- P on Si's site with added H near the interface of nitrided SiO2 on the polar faces of 4H-SiC, 3.3 Å into the 4H-SiC from interface 1, the Si face, (0001), of 4H-SiC against nitrided SiO2: HSE06 (remark: one site in one model; the passivant doesn't stay bonded at the defect; its depth differs with its charge; not checked against measurements) binding energy (positive if bound) relative to interstitial H 4.9 Å into the 4H-SiC (Fermi level at the VBM of 4H-SiC) -0.13 eV